Simulation summary

* Si, In_Si-Al_Si complex, charge -1, spin 1/2, about C3v symmetry, nucleus: Si with 4 Si at 2.35 to 2.36 Å, 7.92 Å from the atom with the most spin, mean of 3 alike: HSE06 (remark: the isotropic part lacks core polarization) ²⁹Si principal hyperfine coupling constant (smallest in magnitude) -8.43 MHz, ²⁹Si hyperfine parameter A_2 (principal values ordered by magnitude) -8.76 MHz, ²⁹Si principal hyperfine coupling constant of largest magnitude -13.5 MHz